First-principles data

the reaction MoO2(acac)2* + O* → MoO2(CH3C(O)CHC(CH2)O)(acac)* + OH* on Mo(321), acac: acetylacetonate
functional: harmonic transition-state theory on optB88-vdW//rev-vdW-DF2
remark: the same calculation in rev-vdW-DF2 missed its lab check on barriers; the barrier may be far too high, as the path may not begin at the reactant's lowest pose
log10 of the forward rate coefficient in s⁻¹ per surface site at 200 °C, for unit coverages of the reactants: -4.9
log10 of the forward rate coefficient in s⁻¹ per surface site at 300 °C, for unit coverages of the reactants: -1.8
log10 of the forward rate coefficient in s⁻¹ per surface site at 400 °C, for unit coverages of the reactants: 0.4
log10 of the reverse rate constant in s⁻¹ at 300 °C, per site at unit coverages: -8.5

bond scission of adsorbed AlF₂ that gives AlF* and F* on ruthenium (0001)
functional: harmonic transition-state theory on r2SCAN+rVV10//rev-vdW-DF2
remark: the same calculation in rev-vdW-DF2 missed its lab check on barriers
200 °C forward rate constant, log10(k/s⁻¹): 2.3
300 °C forward rate constant, log10(k/s⁻¹): 4.2
400 °C forward rate constant, log10(k/s⁻¹): 5.5
log10 of the reverse rate constant in s⁻¹ at 300 °C, per site at unit coverages: 10.6